First-principles data

[PBEsol on HSE06 geometries] Si, substitutional cadmium impurity, charge -1, spin 1/2, about Cs symmetry, nucleus: Si with 4 Si at 2.34 to 2.36 Å, 6.12 Å from the atom with the most spin (remark: sensitive to the k-mesh; the isotropic part lacks core polarization): isotropic ²⁹Si hyperfine coupling a = -6.50 MHz, axial ²⁹Si hyperfine coupling b (A∥ = a + 2b) = -2.83 MHz